Relaxed structures from a DFT study of a free-standing 1.12 nm thick (110) film of W (Im-3m); 5 atomic layers, with 7 O atoms/nm² adsorbed in an ordered layer on the top face

They can include metastable forms, forms that only their symmetry keeps from distorting, and reference structures, such as a clean host or a free molecule. Many lattices were held, and may come from another functional.

A film (1 O and 10 W atoms), relaxed in PBEsol:
11
Lattice="1.8318 2.5906 0 -3.6637 2.5906 0 0 0 24" pbc="T T F"
W -3.652 2.597 7.603
W -0.905 2.596 7.591
W -2.738 3.89 9.734
W -1.822 1.3 9.752
W -0.907 2.595 11.948
W -3.655 2.594 11.994
W -2.74 3.889 14.145
W -1.824 1.299 14.223
W -0.912 2.594 16.288
W -3.661 2.59 16.599
O 1.803 2.578 18.334

A film (1 O and 10 W atoms), relaxed in PBEsol:
11
Lattice="1.8318 2.5906 0 -3.6637 2.5906 0 0 0 24" pbc="T T F"
W -0.952 2.593 7.61
W 1.795 2.594 7.618
W 0.88 1.298 9.752
W -0.036 3.888 9.764
W -0.951 2.593 11.977
W 1.798 2.591 11.994
W -2.755 3.868 14.204
W -0.013 3.871 14.224
W -0.899 2.555 16.341
W -1.779 5.119 16.454
O 0.372 1.655 17.604

A film (1 O and 10 W atoms), relaxed in r2SCAN:
11
Lattice="1.8318 2.5906 0 -3.6637 2.5906 0 0 0 24" pbc="T T F"
W -3.544 2.554 7.617
W -0.793 2.552 7.62
W -1.713 1.26 9.773
W -2.628 3.85 9.789
W -3.547 2.556 12.021
W -0.8 2.557 12.043
W -1.739 1.278 14.271
W -2.651 3.866 14.295
W -3.588 2.586 16.427
W -0.881 2.614 16.538
O -1.197 0.895 17.699
